DFT results

We ran RPBE on an ordered alloy formed by replacing 1 out of every 8 Al atoms with Be in AlN (P63mc, #186) (wurtzite structure, neutral Al7BeN8 cell of symmetry P3m1) and found that its mean a-axis lattice parameter in terms of the host cell is 3.129 Å and its mean c lattice constant per host cell is 5.039 Å.